Compound; Case; Theory; Remark; Result
melt-quenched amorphous InGaZnO4 (quench rate 3 K/ps); "In atom (bonded to 6 O; to 5 O without the defect; 2.66 Å from the defect) at interstitial H (charge +1; as a hydroxyl; nearest metals Zn at 2.3 Å, In at 2.7 Å, In at 2.7 Å, In at 2.8 Å and Zn at 3.0 Å)"; LAK on r2SCAN geometries; "such values missed their lab check, which had only other elements; a learned potential made the glass"; C_Q(¹¹⁵In) 172 MHz
amorphous InGaZnO_x (In/Ga/Zn molar ratio 3/1/2); In atom (bonded to 5 O at 2.05 to 2.31 Å), non-defective cell, melt-quench realization 1; DFT (r2SCAN); "such values missed their lab check, which had only other elements; a learned potential made the glass"; "C_Q(¹¹⁵In) -206 MHz; η (EFG) 0.39"